First-principles data

r²SCAN+rVV10 gives the etch step (*Ge)2SiF2 + F2(g) → (*Ge)SiF3 + *GeF (F2 breaking the Si-Ge back bond; once the site has reacted with 1 F2; Ge in place of three of the site's Si neighbours) on dimer-reconstructed Si(100)-(2×1) surface with each dimer atom capped by one F (1.18 nm² surface cell) (remark: a ligand bridges two atoms, which the equation doesn't show) a zero-point contribution to the reaction energy, referenced to the separated reactants and taken to the product of 0.07 eV.